Pt$_{4}$Fe$_{5}$ [#139]
functional: r2SCAN
computed band gap E$_{g}$: 0.0 eV

InTlCl$_{2}$ [#198]
functional: HSE06
computed band gap E$_{g}$: 2.2 eV